Crystal; Symmetry; System; Functional; Remark; Result
TiN; #225; C interstitial migration, stable configuration: substitutional C on the N sublattice plus the ejected N atom; r2SCAN+rVV10 on rescaled r2SCAN geometries; "not checked against measurements; a lower path may have been missed"; "migration barrier for 3D diffusion without ZPE correction 1.94 eV; activation energy for three-dimensional migration including r2SCAN zero-point energy 1.91 eV"
ferroelectric orthorhombic HfO2; -; Si substitutional on Hf next to a Si substitutional on Hf, +1 charge state, S = 1/2, symmetry close to C1; r2SCAN on HSE06 geometries; "a lower, rearranged state exists; the electron may be partly the host's own"; "spin population summed over all Hf atoms -0.01 electrons; spin population summed over all O atoms 1.03 electrons; spin population summed over all Si atoms -0.02 electrons"
zinc-blende GaAs; F-43m; Cu on Ga's site next to interstitial H, charge -1, atom: Cu with 1 H at 1.72 Å and 3 As at 2.32 Å, part of the defect; r2SCAN ΔSCF; "such values missed their lab check, which had only other elements; one k-point can split like atoms by about 0.3 eV"; "Cu 2p core-level binding energy shift relative to substitutional Cu on the Ga site in charge state -2 0.64 eV; initial-state contribution to the Cu 2p core-level shift relative to substitutional Cu on the Ga site in charge state -2 0.48 eV; final-state component of the Cu 2p CLS (vs. Cu_Ga with q = -2) 0.16 eV"
SiH2Cl adsorbed on Ni/Si-terminated NiSi(111) precovered with 0.6 iPr-dad per nm²; -; 1.54 nm² cell, iPr-dad: 1,4-diisopropyl-1,4-diazabutadiene; r2SCAN+rVV10//rev-vdW-DF2; "the same calculation in rev-vdW-DF2 missed its lab check on clean surfaces; the clean surface's cell may differ in width"; E_ads − E_ads(clean surface), positive if weaker -0.08 eV
LiTaO3; R3c; cleavage on the (01-12) plane, LiNbO3-type structure, cut between atomic planes 1.03 Å apart, with Li outermost on one side and O on the other; HSE06 on r2SCAN geometries; "not checked against measurements; may depend on the slab's thickness"; relaxed work of separation W_sep in the 1×1 surface cell (both surfaces combined) 2.02 J m-2
solid Dy2(C7H11O4)6 (C7H11O4 has SMILES CCOC(=O)C=C([O-])OCC); -; molecular crystal, space group P-1, 2 formula units per primitive cell; rev-vdW-DF2; -; calculated density 1.633 g/cm3
α-cristobalite SiO2(101) terminated by 4.9 non-geminal single silanol groups per nm²; -; "reaction O-Mn(iPr-amd)* + NH3 → O-Mn(NH2)* + HiPr-amd (co-reactant's ligand exchange; following O-H* + Mn(iPr-amd)2 → O-Mn(iPr-amd)* + HiPr-amd; the grafted Mn is bonded to one O and one OH of the surface; iPr-amd = N,N'-diisopropylacetamidinato), surface cell area 1.63 nm²"; r2SCAN+rVV10; -; "d(H–N) at the TS (bond formed) 1.19 angstrom; d(Mn–N) at the TS (bond formed) 2.05 angstrom; d(N–H) at the TS (bond cleaved) 1.44 angstrom; TS bond length of the shorter of the two Mn–N bonds that are cleaved 2.13 angstrom; transition-state interatomic distance of the Mn–N bond broken in the reaction, larger of two values 2.86 angstrom; lower bound on the imaginary mode frequency at the first-order saddle point 604 cm⁻¹"
AlN; -; Mg substitutional on Al next to a H interstitial defect, net magnetization 0 μB (q = 0), 1 μB (q = -1), metastable geometry for q = -1; HSE06 + one-dimensional multiphonon theory; "one charge is never the lowest (negative U); one vibration describes it poorly; from an extrapolated curve; such values missed their lab check badly, and real capture can be far faster"; "electron capture cross-section σn at 300 K via direct multiphonon emission, defect charge q = 0 before capture 6.6e-21 cm²; electron capture cross-section σn at 150 K via direct multiphonon emission, defect charge q = 0 before capture 4.1e-21 cm²; electron capture cross-section σn at 450 K via direct multiphonon emission, defect charge q = 0 before capture 7.1e-20 cm²; Cn (300 K, direct multiphonon capture, defect charge q = 0 before capture) 1.4e-13 cm³/s; activation energy of the electron capture cross-section near 300 K, charge state 0 0.10 eV"
indium zinc oxide (amorphous, 2 In per 1 Zn); -; "O atom (neighbours Zn at 1.91 Å (which has 4 O), Zn at 1.92 Å (4 O), In at 2.09 Å (5 O), Zn at 2.11 Å (5 O); 3.36 Å from the defect) at an O vacancy holding one H (charge -1; as H on metal; the missing O was bonded to 3 In; nearest metals In at 1.9 Å, In at 2.0 Å, In at 2.7 Å, Zn at 3.0 Å and Zn at 3.1 Å)"; HSE06 on r2SCAN geometries; "such values missed their lab check; a learned potential made the glass; it may ionize in a larger cell; metals trap two of the electrons, and in HSE06 such forms are almost never as stable as charge +1"; "¹⁷O quadrupole coupling C_Q (eQV_zz/h) 2.80 MHz; η (EFG) 0.44"
CuAu-ordered AlGaAs2; -; Pd interstitial defect, chemically ordered alloy; HSE06; "a lower state may be missing; less sure for a partly filled d or f shell; a charge may not be stable; this method missed its lab check"; "E(0/+) - E_VBM 0.08 eV; E_CBM - E(0/+) 1.76 eV"
Ru(acac)2(CO)2* → Ru(acac)2(CO)* + CO* step on ruthenium (0001) bearing 5.0 adsorbed O atoms per nm²; -; 1.59 nm² cell, acac: acetylacetonate; harmonic transition-state theory on optB88-vdW//rev-vdW-DF2; "the same calculation in rev-vdW-DF2 missed its lab check on clean surfaces' barriers; may be too fast, as any rise to the separated fragments isn't counted"; "log₁₀ of the forward rate constant kf (s⁻¹) at 200 °C 9.9; log₁₀ of the forward rate constant kf (s⁻¹) at 300 °C 10.4; log₁₀ of the forward rate constant kf (s⁻¹) at 400 °C 10.7"
formation of RuF4* and AlF* from RuF5* and Al* on the Al/Ru-terminated RuAl (110) facet; -; -; rev-vdW-DF2; this method puts whole depositions too far uphill; reaction energy with each species adsorbed separately -2.07 eV
pristine Pt(111) surface; -; reaction ZnEt2 → ZnEt* + Et* (dissociative adsorption), surface cell area 1.07 nm²; r2SCAN+rVV10; "not checked against measurements; its electronic state is in doubt"; "reaction energy relative to the separated reactants -3.28 eV; reaction energy relative to the separated reactants, product at the best site found -3.34 eV"
dissociation of adsorbed SiF2N(CH3)2 into adsorbed SiFN(CH3)2 and F on the Si/Ti-terminated Ti5Si3(0001) surface; -; -; harmonic transition-state theory on RPBE//rev-vdW-DF2; "the program warned about an electronic state; the barrier may be too low, as DFT didn't follow the whole path"; "log₁₀ of the forward rate constant kf (s⁻¹) at 200 °C 6.9; log₁₀ of the forward rate constant kf (s⁻¹) at 300 °C 7.9; log₁₀ of the forward rate constant kf (s⁻¹) at 400 °C 8.7; log10(k_rev/s⁻¹) at 300 °C, per site at unit coverages 2.8"
cubic Y2O3; Ia-3; Ca on Y's site next to interstitial H, charge -1, spin 1/2, on the Y site with 6 O at a mean 2.28 Å, about C1 symmetry, nucleus: Ca with 6 O at 2.36 to 2.38 Å, part of the defect, 4.15 Å from the atom with the most spin; DD-PBE0 on HSE06 geometries; "this charge is never the stable one; the isotropic part lacks core polarization"; "a_iso for calcium-43 -2.44 MHz; anisotropic ⁴³Ca hyperfine constant b (A∥ = a + 2b) -0.50 MHz"
zinc-blende SiC; -; vanadium substitutional on Si, global-minimum configuration found for each charge state; r2SCAN; not checked against measurements; "charge-state +1 relaxation volume, Fermi level pinned to the valence band edge 2.1 Å3; relaxation volume for q = +1, EF at the CBM 1.6 Å3; rate of change of the formation energy with equibiaxial tensile strain in (001), charge +1, Fermi level at the top of the valence band -40 meV/%; linear coefficient of E_f(ε) for uniaxial stress in the [110] direction, ε > 0 in tension, charge state +1, εF at the VBM -21 meV/%"
rutile SnO2; #136; Fe substitutional on Sn, spin magnetic moments of 4 and 5 μB in charge states 0 and -1, respectively; HSE06; "from an extrapolated curve; such barriers missed their lab check, and real ones can be far lower"; classical hole capture barrier at charge -1 from the configuration coordinate diagram 0.00 eV
indium gallium oxide (amorphous, 1 In per 5 Ga); -; "In atom (neighbours O at 2.02, 2.08, 2.18 and 2.49 Å; H at 1.78 Å; nearest metal In at 3.12 Å; 1.78 Å from the defect) at interstitial H (charge -1; as H on metal; nearest metals In at 1.8 Å, In at 2.0 Å, Ga at 2.8 Å, Ga at 2.8 Å and In at 3.2 Å)"; r2SCAN; "such values missed their lab check, which had only other elements; a learned potential made the glass; usually not the lowest form at this charge; includes a lasting rearrangement of the glass"; "indium-115 quadrupolar coupling C_Q -353 MHz; η (EFG) 0.28"
diamond (C); -; substitutional B next to substitutional Ge, charge 0, spin 1/2, about C3v symmetry, nucleus: B with 3 C at 1.54 Å and 1 Ge at 1.86 Å, part of the defect and with the most spin; HSE06; -; "boron-11 quadrupole coupling constant (QCC) 2.18 MHz; quadrupole asymmetry parameter 0.00; net spin within the atom's Voronoi cell 0.294 electrons; local s-channel spin population (PAW-sphere projection) 0.015 electrons; l = 1 component of the spin population in the atom's PAW sphere 0.205 electrons"
Al(CH3CH(CH2)CH3)2(acac) adsorbed on Al/Cu-terminated η2-CuAl(001) (axes b < c < a); -; acac: acetylacetonate; detailed balance with unit sticking on optB88-vdW//rev-vdW-DF2; the same calculation in rev-vdW-DF2 missed its lab check on binding energies; "log10 k_des (s⁻¹) at 200 °C -8.1; log10 k_des (s⁻¹) at 300 °C -3.0; log10 k_des (s⁻¹) at 400 °C 0.5"
diffusion of the pair of substitutional Ru and a vacancy on Rh sites in bulk CsCl-type RhAl; -; -; RPBE; not checked against measurements; Em 3.76 eV
nitrogen on the oxygen site near the interface of a-Al2O3 on a-InGaZn4O7; -; d = 6.4 Å from interface 1 into a-InGaZn4O7, first shell 1 Ga / 1 In / 2 Zn; HSE06; "one site in one model; includes a wider rearrangement of the stack; this method missed its lab check"; "U_eff (q = +1) 0.57 eV; U_eff (q = 0) -1.12 eV"
ZnMgSe2; #115; Te substitutional on Se, chemically ordered alloy; HSE06; a charge may not be stable; "most positive stable charge 2 e; minimum stable charge q_min 0.00 e"
gallium zinc oxide (amorphous, 1 Ga per 1 Zn); -; "Zn atom (neighbours O at 1.91, 2.00 and 2.12 Å; H at 1.58 Å; nearest metal Zn at 2.92 Å; 1.58 Å from the defect) at an O vacancy with one H 2.2 Å away (charge -1; as H on metal; the missing O was bonded to 1 Ga and 3 Zn; the metals nearest to the vacant site are Zn at 1.5 Å, Zn at 1.9 Å, Zn at 2.1 Å, Ga at 2.3 Å and Ga at 3.4 Å)"; LAK ΔSCF on r2SCAN geometries; "not checked against measurements; a learned potential made the glass; the structure isn't a minimum in HSE06; metals trap two of the electrons; without the cell's charged background, about 0.2 eV higher per unit of positive charge"; Zn 2p core-level binding energy shift relative to the Zn average in the defect-free film -0.17 eV